[r2SCAN meta-GGA] LaRhO3 (Pnma): pressure coefficient of the band gap dE_g/dP = 10.6 meV/GPa, calculated volume deformation potential of the band gap a_V = -2.01 eV, calculated volume deformation potential of the minimum direct band gap = -2.01 eV, incompressibility K = 191 GPa
[r2SCAN shifted to the HSE06 gap] CaLa2HfO6 (P2_1/c, monoclinic): n(589 nm) nearly ⊥ ab = 1.98, refractive index for 589 nm light polarised parallel to the b-axis = 2.01, index of refraction at 589 nm along a principal axis tilted 10° from a = 2.02
[r2SCAN meta-GGA] Ba4CaCu2O6(CO3) (Amm2, orthorhombic) (remark: Its Cu is formally divalent, but has no moment here. Opposed spins weren't tried, and may lie lower and have a far wider gap, so this state and its values may be false): electron DOS mass m_de = 2.1 m0, effective density of states for electrons at T = 300 K = 7.5e+19 per cm³, energy distance from the lowest conduction band to the next = 2.50 eV, valence-band hole effective mass = 5.1 m0, hole density-of-states effective mass = 6.1 m0, effective density of states in the valence band at 300 K = 3.8e+20 per cm³
[r2SCAN+U] BaYCoMnO5 (Cm, monoclinic): electric field gradient (EFG) V_zz at cobalt nuclei = -9.11 ×10²¹ V/m², asymmetry parameter η of the Co EFG tensor = 0.30, Co quadrupolar coupling constant C_Q (absolute value) = 92.5 MHz, highest-frequency Co NQR line = 19.6 MHz, electric field gradient (EFG) V_zz at manganese nuclei = -2.16 ×10²¹ V/m², asymmetry parameter η of the Mn EFG tensor = 0.07
[r2SCAN+rVV10 shifted to the HSE06 gap] Ba3TiS5 (I4/mcm): static index of refraction (electronic only) = 2.38, high-frequency dielectric constant ε_∞ = 5.65, index of refraction at 589 nm = 2.58, optical anisotropy Δn in the long-wavelength limit = 0.045, birefringence at 589 nm = 0.089, photon energy at which the direct absorption coefficient reaches 1 μm⁻¹ = 2.69 eV
[r2SCAN meta-GGA] K2Na2Nd4Nb2O13 (C2/c, monoclinic): n(K 3p) per atom summed over filled states = 6.0, barycentre of the filled part of the K 3p band referenced to the valence band edge E_v = -12.44 eV, n(Nd 5d) per atom summed over filled states = 1.2, barycentre of the filled part of the Nd 5d band referenced to the valence band edge E_v = -2.04 eV, n(Nb 4d) per atom summed over filled states = 2.6, barycentre of the filled part of the Nb 4d band referenced to the valence band edge E_v = -3.33 eV
[r2SCAN meta-GGA] Cu3O3F (P-1, triclinic): elastic modulus c45 = -3.3 GPa, elastic modulus c46 = 5.1 GPa, elastic modulus c56 = 7.0 GPa
[r2SCAN meta-GGA] AgInTeS4 (Imma, orthorhombic): energy separation between the two highest valence bands = 0.00 eV